First-principles data

We ran DFT-r2SCAN on an In atom (neighbours O at 2.07, 2.09, 2.14, 2.18 and 2.28 Å; nearest metal Ga at 2.88 Å; 2.44 Å from the defect) at interstitial H (charge +1; as a hydroxyl; nearest metals Zn at 2.4 Å, Ga at 2.4 Å, In at 2.4 Å, Ga at 2.8 Å and In at 2.8 Å) in amorphous In-Ga-Zn oxide (In:Ga:Zn = 1:2:1) (remark: such values missed their lab check, which had only other elements; a learned potential made the glass) and found that its ¹¹⁵In quadrupolar coupling constant C_Q is 309 MHz and its ηQ is 0.86.
We ran LAK on r2SCAN geometries on an In atom (bonded to 5 O; 2.97 Å from the defect) at interstitial H (charge -1; as a hydroxyl; nearest metals Zn at 2.6 Å, Ga at 2.7 Å, In at 2.7 Å, Zn at 2.8 Å and Ga at 2.8 Å) in amorphous InGaZnO4 (remark: such values missed their lab check, which had only other elements; a learned potential made the glass; metals trap two of the electrons, and in HSE06 such forms are almost never as stable as charge +1) and found that its ¹¹⁵In quadrupolar coupling constant C_Q is -138 MHz.
When an In atom (bonded to 5 O; 3.88 Å from the defect) at an O vacancy (charge 0; the missing O was bonded to 3 In; nearest metals In at 1.3 Å, In at 1.9 Å, In at 2.5 Å, In at 3.6 Å and In at 3.6 Å) in a-In–Ga–Zn–O with cation ratio In:Ga:Zn = 10:1:1 is calculated with DFT-r2SCAN (remark: such values missed their lab check, which had only other elements; a learned potential made the glass; includes a lasting rearrangement of the glass), the ¹¹⁵In quadrupolar coupling constant C_Q is 138 MHz and the ηQ is 0.88.
When an In atom (bonded to 6 O; 3.73 Å from the defect) at an O vacancy holding two H (charge 0; as two H on metals; the missing O was bonded to 2 In and 1 Ga; nearest metals Ga at 1.9 Å, In at 2.1 Å, In at 2.2 Å, Ga at 3.6 Å and In at 3.7 Å) in amorphous In-Ga-O with In:Ga = 1:1 is calculated with LAK on r2SCAN geometries (remark: such values missed their lab check, which had only other elements; a learned potential made the glass), the ¹¹⁵In quadrupolar coupling constant C_Q is -160 MHz.
We ran HSE06 on r2SCAN geometries on an In atom (bonded to 6 O; 2.78 Å from the defect) at interstitial H (charge -1; as a hydroxyl; nearest metals In at 2.6 Å, In at 2.7 Å, In at 2.8 Å, In at 2.8 Å and Zn at 3.1 Å) in a-In–Ga–Zn–O with cation ratio In:Ga:Zn = 4:2:3 (remark: such values missed their lab check, which had only other elements; a learned potential made the glass; it may ionize in a larger cell; metals trap two of the electrons, and in HSE06 such forms are almost never as stable as charge +1; includes a lasting rearrangement of the glass) and found that its ¹¹⁵In quadrupolar coupling constant C_Q is 151 MHz.
We ran HSE06 on r2SCAN geometries on an In atom (with a share of the trapped electrons; neighbours O at 2.14, 2.23 and 2.45 Å; H at 1.97 Å; nearest metal In at 3.24 Å; 1.52 Å from the defect) at an O vacancy holding one H (charge -1; as H on metal; the missing O was bonded to 3 In; nearest metals In at 1.5 Å, In at 2.1 Å, In at 2.4 Å, Zn at 2.4 Å and In at 3.6 Å) in amorphous In-Zn-O with In:Zn = 2:1 (remark: such values missed their lab check, which had only other elements; a learned potential made the glass; it may ionize in a larger cell; metals trap two of the electrons, and in HSE06 such forms are almost never as stable as charge +1; includes a lasting rearrangement of the glass) and found that its ¹¹⁵In quadrupolar coupling constant C_Q is 191 MHz and its ηQ is 0.55.
We ran LAK on r2SCAN geometries on an In atom (bonded to 5 O; 3.45 Å from the defect) at interstitial H (charge -1; as H on metal; nearest metals Ga at 1.6 Å, Zn at 1.9 Å, Zn at 2.3 Å, In at 3.0 Å and Zn at 3.2 Å) in a-In–Ga–Zn–O with cation ratio In:Ga:Zn = 1:1:2 (remark: such values missed their lab check, which had only other elements; a learned potential made the glass; usually not the lowest form at this charge; includes a lasting rearrangement of the glass) and found that its ¹¹⁵In quadrupolar coupling constant C_Q is 200 MHz.
When an In atom (bonded to 6 O; 2.67 Å from the defect) at interstitial H (charge -1; as H on metal; nearest metals Zn at 1.8 Å, In at 1.9 Å, Zn at 2.5 Å, In at 2.7 Å and Ga at 3.3 Å) in a-In–Ga–Zn–O with cation ratio In:Ga:Zn = 3:1:2 is calculated with DFT-r2SCAN (remark: such values missed their lab check, which had only other elements; a learned potential made the glass; usually not the lowest form at this charge; includes a lasting rearrangement of the glass), the ¹¹⁵In quadrupolar coupling constant C_Q is 300 MHz and the ηQ is 0.27.
We ran DFT-r2SCAN on an In atom (bonded to 5 O; 3.65 Å from the defect) at an O vacancy (charge 0; the missing O was bonded to 2 In, 1 Ga and 1 Zn; nearest metals Zn at 1.8 Å, In at 1.8 Å, Ga at 2.3 Å, In at 2.6 Å and Zn at 3.3 Å) in a-In–Ga–Zn–O with cation ratio In:Ga:Zn = 1:3:6 (remark: such values missed their lab check, which had only other elements; a learned potential made the glass; it may ionize in a larger cell) and found that its ¹¹⁵In quadrupolar coupling constant C_Q is 221 MHz and its ηQ is 0.51.
When an In atom (bonded to 5 O at 2.00 to 2.56 Å) in a-In–Ga–Zn–O with cation ratio In:Ga:Zn = 2:1:1 (non-defective cell, melt-quench realization 1) is calculated with DFT-r2SCAN (remark: such values missed their lab check, which had only other elements; a learned potential made the glass), the ¹¹⁵In quadrupolar coupling constant C_Q is -156 MHz and the ηQ is 0.86.
We ran HSE06 on r2SCAN geometries on an In atom (bonded to 5 O; 3.99 Å from the defect) at interstitial H (charge +1; as a hydroxyl; nearest metals Zn at 2.5 Å, In at 2.5 Å, Ga at 2.6 Å, Zn at 2.7 Å and Zn at 3.0 Å) in amorphous In-Ga-Zn oxide (In:Ga:Zn = 5:1:6) (remark: such values missed their lab check, which had only other elements; a learned potential made the glass; includes a lasting rearrangement of the glass) and found that its ¹¹⁵In quadrupolar coupling constant C_Q is -234 MHz.
When an In atom (bonded to 4 O; to 5 O without the defect; 2.52 Å from the defect) at an O vacancy (charge +2; the missing O was bonded to 4 In; nearest metals In at 2.4 Å, In at 2.5 Å, In at 2.6 Å, In at 3.1 Å and In at 3.2 Å) in amorphous In-Ga-O with In:Ga = 3:1 is calculated with LAK on r2SCAN geometries (remark: such values missed their lab check, which had only other elements; a learned potential made the glass; includes a lasting rearrangement of the glass), the ¹¹⁵In quadrupolar coupling constant C_Q is -177 MHz.
We ran DFT-r2SCAN on an In atom (bonded to 6 O; 2.42 Å from the defect) at an O vacancy holding one H (charge -1; as H on metal; the missing O was bonded to 1 In and 2 Ga; nearest metals Zn at 1.7 Å, In at 1.8 Å, In at 2.3 Å, In at 2.4 Å and Ga at 3.5 Å) in a-In–Ga–Zn–O with cation ratio In:Ga:Zn = 4:1:1 (remark: such values missed their lab check, which had only other elements; a learned potential made the glass; metals trap two of the electrons, and in HSE06 such forms are almost never as stable as charge +1) and found that its ¹¹⁵In quadrupolar coupling constant C_Q is 122 MHz and its ηQ is 0.56.
We ran r2SCAN with semicore states on an In atom (bonded to 5 O at 1.98 to 2.29 Å) in a-In–Ga–Zn–O with cation ratio In:Ga:Zn = 2:2:1 (non-defective cell, melt-quench realization 7) (remark: such values missed their lab check, which had only other elements; a learned potential made the glass) and found that its ¹¹⁵In quadrupolar coupling constant C_Q is -234 MHz.
When an In atom (neighbours O at 2.09, 2.13, 2.21, 2.22 and 2.40 Å; H at 2.00 Å; nearest metal In at 3.35 Å; 2.0 Å from the defect) at interstitial H (charge -1; as H on metal; nearest metals In at 2.0 Å, In at 2.0 Å, In at 2.6 Å, In at 2.8 Å and In at 3.4 Å) in amorphous In2O3 is calculated with LAK on r2SCAN geometries (remark: such values missed their lab check, which had only other elements; a learned potential made the glass; usually not the lowest form at this charge), the ¹¹⁵In quadrupolar coupling constant C_Q is 239 MHz and the ηQ is 0.43.
When an In atom (bonded to 6 O; 3.75 Å from the defect) at interstitial H (charge +1; as a hydroxyl; nearest metals In at 2.3 Å, Zn at 2.5 Å, In at 2.6 Å, In at 2.6 Å and In at 2.9 Å) in amorphous In-Zn-O with In:Zn = 1:1 is calculated with HSE06 on r2SCAN geometries (remark: such values missed their lab check, which had only other elements; a learned potential made the glass), the ¹¹⁵In quadrupolar coupling constant C_Q is 134 MHz.
We ran HSE06 on r2SCAN geometries on an In atom (neighbours O at 2.03, 2.14, 2.15 and 2.63 Å; H at 1.75 Å; nearest metal In at 2.99 Å; 1.75 Å from the defect) at an O vacancy holding one H (charge +1; as H on metal; the missing O was bonded to 2 In and 2 Zn; nearest metals In at 2.1 Å, In at 2.3 Å, Zn at 2.5 Å, Zn at 3.1 Å and In at 3.7 Å) in a-In–Ga–Zn–O with cation ratio In:Ga:Zn = 2:1:2 (remark: such values missed their lab check, which had only other elements; a learned potential made the glass) and found that its ¹¹⁵In quadrupolar coupling constant C_Q is -451 MHz and its ηQ is 0.17.
We ran HSE06 on r2SCAN geometries on an In atom (bonded to 6 O; 2.38 Å from the defect) at an O vacancy (charge +2; the missing O was bonded to 4 In; nearest metals In at 2.2 Å, In at 2.4 Å, In at 2.4 Å, In at 2.4 Å and Zn at 3.6 Å) in amorphous In-Ga-Zn oxide (In:Ga:Zn = 5:1:3) (remark: such values missed their lab check, which had only other elements; a learned potential made the glass) and found that its ¹¹⁵In quadrupolar coupling constant C_Q is 189 MHz.
When an In atom (bonded to 5 O; 3.31 Å from the defect) at an O vacancy (charge +2; the missing O was bonded to 2 In, 1 Ga and 1 Zn; nearest metals Zn at 2.5 Å, In at 2.8 Å, Ga at 2.8 Å, In at 3.3 Å and In at 3.5 Å) in a-In–Ga–Zn–O with cation ratio In:Ga:Zn = 3:2:1 is calculated with LAK on r2SCAN geometries (remark: such values missed their lab check, which had only other elements; a learned potential made the glass; includes a lasting rearrangement of the glass), the ¹¹⁵In quadrupolar coupling constant C_Q is 196 MHz.
We ran LAK on r2SCAN geometries on an In atom (bonded to 5 O; to 6 O without the defect; 3.17 Å from the defect) at an O vacancy holding one H (charge +1; as H on metal; the missing O was bonded to 3 In and 1 Zn; nearest metals Zn at 2.1 Å, In at 2.1 Å, In at 2.6 Å, In at 3.1 Å and In at 3.2 Å) in amorphous In-Zn-O with In:Zn = 1:2 (remark: such values missed their lab check, which had only other elements; a learned potential made the glass) and found that its ¹¹⁵In quadrupolar coupling constant C_Q is 260 MHz.
When an In atom (bonded to 5 O and 1 H; to 6 O without the defect; 1.89 Å from the defect) at an O vacancy holding one H (charge -1; as H on metal; the missing O was bonded to 1 In, 1 Ga and 2 Zn; nearest metals Zn at 1.4 Å, Ga at 1.6 Å, Zn at 2.3 Å, In at 2.4 Å and Ga at 3.4 Å) in amorphous In-Ga-Zn oxide (In:Ga:Zn = 1:3:2) is calculated with DFT-r2SCAN (remark: such values missed their lab check, which had only other elements; a learned potential made the glass; it may ionize in a larger cell; metals trap two of the electrons, and in HSE06 such forms are almost never as stable as charge +1), the ¹¹⁵In quadrupolar coupling constant C_Q is -159 MHz and the ηQ is 0.47.
We ran HSE06 on r2SCAN geometries on an In atom (with a share of the trapped electrons; neighbours O at 2.19, 2.20, 2.23 and 2.24 Å; nearest metal In at 2.99 Å; 1.92 Å from the defect) at an O vacancy holding one H (charge -1; as H on metal; the missing O was bonded to 3 In; nearest metals In at 1.8 Å, In at 1.9 Å, In at 2.1 Å, Ga at 3.5 Å and In at 3.7 Å) in a-In–Ga–Zn–O with cation ratio In:Ga:Zn = 3:1:1 (remark: such values missed their lab check, which had only other elements; a learned potential made the glass; it may ionize in a larger cell; metals trap two of the electrons, and in HSE06 such forms are almost never as stable as charge +1) and found that its ¹¹⁵In quadrupolar coupling constant C_Q is 343 MHz and its ηQ is 0.71.
We ran DFT-r2SCAN on an In atom (neighbours O at 2.09, 2.12, 2.17, 2.18, 2.19 and 2.26 Å; nearest metal Ga at 2.87 Å; 2.56 Å from the defect) at interstitial H (charge +1; as a hydroxyl; nearest metals In at 2.6 Å, In at 2.6 Å, In at 2.9 Å, In at 3.2 Å and Ga at 3.4 Å) in amorphous In-Ga-O with In:Ga = 2:1 (remark: such values missed their lab check, which had only other elements; a learned potential made the glass) and found that its ¹¹⁵In quadrupolar coupling constant C_Q is -142 MHz and its ηQ is 0.60.